Calculated properties

| compound | space group | case | method | remark | result |
|---|---|---|---|---|---|
| zinc-blende GeSi | - | B_{Ge}–V_{Si}, an ordered alloy, charge 0, spin 1/2, about Cs symmetry, nucleus: Si with 4 Ge at 2.40 to 2.41 Å, 2.4 Å from the atom with the most spin, mean of 2 alike | DFT-HSE06 | the isotropic part lacks core polarization | isotropic part of the ²⁹Si hyperfine tensor -8.00 MHz; silicon-29 dipolar hyperfine coupling constant (A∥ − A_iso)/2 -4.23 MHz |
| RuAl | Pm-3m | free-standing 0.81 nm diameter [111] nanowire, 20 atoms per repeat, as Al10Ru10, 300 K, current along the wire | DFT-r2SCAN | not checked against measurements; magnetic here, unlike the bulk, perhaps spuriously; functionals differ widely on its moments; another spin state competes; very sensitive to the Fermi level | ballistic conductance G_b 2.44 G₀; ballistic conductance normalised to cross-sectional area 0.369 ×10¹⁵ S/m²; ballistic conductance per unit area relative to bulk 0.266; ratio of electrical conductivity to that of the bulk for a common constant relaxation time 0.102; percentage of ballistic conductance carried by majority-spin electrons 53 % |
| amorphous InGaZnO4 with a low mass density of 5.24 g cm⁻³ | - | O atom (neighbours Zn at 1.93 Å (which has 3 O), Zn at 1.97 Å (4 O), In at 2.11 Å (5 O), Zn at 2.26 Å (4 O); 3.2 Å from the defect) at interstitial H (charge -1; as H on metal; nearest metals Zn at 1.7 Å, Zn at 1.8 Å, In at 3.1 Å, In at 3.4 Å and Zn at 3.7 Å) | DFT-r2SCAN | such values missed their lab check; a learned potential made the glass; the structure isn't a minimum in HSE06; usually not the lowest form at this charge; includes a lasting rearrangement of the glass | ¹⁷O C_Q -2.48 MHz; electric field gradient asymmetry parameter 0.76 |
| nitrogen-on-oxygen substitutional defect in amorphous indium-gallium-zinc oxide (In:Ga:Zn molar ratio of 2:3:1) | - | O site, originally CN = 3 with r(O–Ga) = 1.85, 2.02 Å and r(O–In) = 2.09 Å, E_C − E_F = 0, w.r.t. ½N2 and ½O2 | DFT-HSE06 | a learned potential made the glass; not checked against measurements, and a related check on crystals missed; one site in one model; includes a lasting rearrangement of the glass | ΔE_f (charge -1) 3.84 eV |
| a-SiO2 (4.1 OH/nm²) | - | reaction O-H* + HfCp2Cl2 → O-Hf(C5H5)2Cl* + HCl (HfCp2Cl2 = dichlorobis(cyclopentadienyl)hafnium) at a full inhibitor layer of acetic acid (bound by AcOH + OH* → C2H3O2* + H2O; 3.4 per nm²), less one molecule per cell,, lateral cell area: 1.45 nm² | ωB97M-V//r2SCAN+rVV10 | not checked against measurements; one patch of a glass that a learned potential made; the separated products may be too high; the slab has a lower form | ΔE_r for non-interacting reactants going to non-interacting products -0.14 eV |
| substitutional K on the Pb site at the 180° domain wall lying in the (100) plane of tetragonal PbTiO3 | - | under SrTiO3 epitaxial constraint on a and b, charge state -1, defect at (0, 0, 0) in paraelectric-cell coordinates, wall area per defect 65 Å², wall advancing as a flat plane | r2SCAN+rVV10 | not checked against measurements; uncorrected for its images' field, which can attract the wall | barrier to the wall stepping through the defect in the more favorable direction 0.241 eV; migration barrier for the domain-wall step through the defect, harder direction 0.387 eV; overall barrier to wall passage through the defect, lower-barrier direction 0.493 eV; overall DW propagation barrier across the defect site (harder direction) 0.493 eV |
| shorted SrRuO3(001)/PbTiO3(001)/SrRuO3(001) MFM stack (tetragonal P4mm ferroelectric, SrO electrode termination) | - | 17 cation planes thick, ending in TiO2, cubic perovskite SrRuO3 strained to fit the film, abrupt single-domain model, with Zr in place of all the outermost cations at its top interface, polarized away from the top interface, at the interface that the polarization points away from | r2SCAN+rVV10 | not checked against measurements | vertical distance between the outermost film cations and the electrode's surface plane 2.36 angstrom; rumpling of the electrode's first atomic plane 0.27 angstrom; σ_Bader (electrode half next to the interface) 2.75 e/nm²; average Bader charge of the film's outermost O atoms -1.35 e; largest outward offset of the film's O from its terminal cation layer 0.50 angstrom |
| an isolated pair of neutral Mo and Xe atoms | - | lowest electronic state found, relative to the separate atoms | scalar-relativistic PBE0 | not checked against measurements | V(r = 1.4 Å) 60.02 eV; V(r = 1.5 Å) 40.76 eV; V(r = 1.6 Å) 27.85 eV; V(r = 1.8 Å) 13.16 eV; V(r = 2 Å) 6.396 eV; V(r = 2.2 Å) 3.377 eV |
| Ru(0001), with a quarter layer of O in hcp hollows (2×2) | - | Cl atom (bonded to 3 Ru of the surface) of reacted ClF3 (split into Cl (on Ru) and 3 × F (on Ru)), coverage 0.99 per nm² | r2SCAN on r2SCAN+rVV10 geometries | other products may be lower | ground-state QTAIM charge of Cl -0.29 e; Bader charge of Cl with the core hole (hole charge included) 0.07 e; number of electrons gained by the adsorbate on core-hole formation from Bader analysis, which overestimates the charge transfer 0.69 |
| Mo | Im-3m | Al-C pair (Al on Mo's site and interstitial C), 108-site supercell, 3.53 Å apart, sharing 2 host neighbours, C beside 6 Mo | DFT-r2SCAN | not checked against measurements; the interaction reaches far, so further shells and periodic images may matter | binding energy E_b (positive values indicate an attractive interaction) 0.154 eV |
| amorphous WO3 slab with a surface OH density of 4.1 per nm², modeling the native oxide on tungsten | - | reaction [C4H9O3P]H* + MoCl5 → [C4H9O3P]MoCl4* + HCl at a full inhibitor layer of butylphosphonic acid (bound by BuPO3H2 + OH* → PC4H10O3* + H2O; 1.4 per nm²), less one molecule per cell,, 1.46 nm² periodic slab, gas held at 10 Pa | transition-state theory on HSE06-D3(BJ)//r2SCAN+rVV10 | not checked against measurements; from a constrained structure, not a true saddle; one patch of a glass that a learned potential made; the true top may be higher; with estimated vibrations | base-10 logarithm of the per-site net rate in s⁻¹ at 250 °C, assuming no competing reactions 4.1; base-10 logarithm of the per-site net rate in s⁻¹ at 400 °C, assuming no competing reactions 3.7; base-10 logarithm of the per-site net rate in s⁻¹ at 550 °C, assuming no competing reactions 3.1 |
| amorphous silicon oxycarbide with 9% C and no H (modelled as Si42C10O64) | - | reaction Si-O + H2O → Si-OH + H-O of one molecule with one Si-O bond, at one 1.61 Å bond picked as typical, with the attacked Si bonded to 4 O, and the leaving O to 2 Si at an angle of 129° to the bond | PBE0-D3(BJ) on r2SCAN+rVV10 geometries | the glass is a bond-switching model; the attacked bond doesn't fully break | computed Γ-point band gap of the cell at the transition state 6.84 eV; computed product-state energy gap of the cell at the Gamma point 6.82 eV |
| the gas-phase reaction SbEt2 → SbEt + Et | - | - | a collision-limit estimate on PBE0-D3(BJ) | not checked against measurements | upper limit of log10 k∞ (k∞ in s⁻¹) at 200 °C -3.0; upper limit of log10 k∞ (k∞ in s⁻¹) at 300 °C 0.9; upper limit of log10 k∞ (k∞ in s⁻¹) at 400 °C 3.7 |
| SiMe2(NMe2)2 adsorbed on bare θ-TaN(0001), ending in Ta | - | coverage 1.12 × 10¹⁴ cm⁻², molecular state | rev-vdW-DF2 | the same calculation in r2SCAN+rVV10 missed its lab check; the surface is metastable, as it has a lower form; at best metastable, as a reacted form is lower in r2SCAN+rVV10 | E_ads (negative for stable adsorption) -1.64 eV |
| 1,2,4-triazole adsorbed on bare α-MoO3(010) | - | coverage 0.77 × 10¹⁴ cm⁻², molecular state | r2SCAN+rVV10 | - | q_ads (Bader, net) 0.04 e; vacuum level shift upon adsorption -0.48 eV |
| monoclinic HfO2 | P2_1/c | point defect C_{O}, net charge +3, oxygen site of coordination number 3, defect symmetry C1 | DFT-r2SCAN | - | interatomic distance d_C–O from the defect C, averaged over 2 adjacent O atoms 1.402 angstrom; total spin moment m_spin 1 μ_B |
| atomic O adsorbed on GaN(10-10), with one F on each top Ga and one H on each top N | - | coverage 1.01 per nm² | RPBE-D3//r2SCAN+rVV10 | not checked against measurements; a bond of the surface opens | E_ads (negative for stable adsorption) -2.01 eV; adsorption energy per half O2 molecule consumed, free O2 as reference 0.89 eV |
| gaseous TeS⁺ | - | cation of: tellurium monosulfide | ωB97M-V//ωB97X-D3(BJ) | - | ground-state spin multiplicity (2S + 1) 2 |
| gaseous MoOCl3 | - | - | PBE0-D3(BJ) | - | Mo-L bond length (L bound through O) 1.642 angstrom; Mo-L bond length (L bound through Cl) 2.248 angstrom; q(Mo) of the central atom, IAO 1.36 e; q(Mo) of the central atom from Bader analysis 2.18 e |
| Σ5 (110)/(7-10)[001] asymmetric tilt grain boundary in bcc Ta | - | - | DFT-r2SCAN | may depend on the cell's size | r_max of interstitial sites (site centre to nearest nucleus) 2.26 angstrom |
| lacunar spinel GaNb4S8 | - | DFT-r2SCAN optimised crystal structure | DFT-PBEsol | - | ρλ at constant λ 43.7 ×10⁻¹⁶ Ω m² |
| wurtzite GaN co-doped with Be (8.33% of cation sites) and Si (8.33% of cation sites) | - | 0 GPa, Ga40Be4Si4N48 quasirandom supercell, single configuration | DFT-PBEsol | the same calculation in r2SCAN+rVV10 missed its lab check | ε_∞,⊥ 5.66; out-of-plane optical dielectric constant (parallel to c) 5.87 |
| cleavage of adsorbed BHOC(CF3)(CHC(CF3)(O)) into surface-bound hexafluoroacetylacetonate and BH on the (211) face of iridium | - | hfac: hexafluoroacetylacetonate | rev-vdW-DF2 | - | stretched B-O bond length in the TS geometry (bond breaking) 1.92 angstrom; abs(ν_imag) at the TS, rigid slab 300 cm^-1; net Bader charge of the adsorbate at the transition state -0.40 e; ZPE correction to E_a,fwd -0.06 eV |
| CoSi2 | Fm-3m | Au migration by the interstitial mechanism | optB86b-vdW on r2SCAN geometries | not checked against measurements; a lower, disordered structure isn't counted | E_m (3D) 2.92 eV; E_sol of Au at the highest saddle point (μ_Au = E_bulk) 4.46 eV |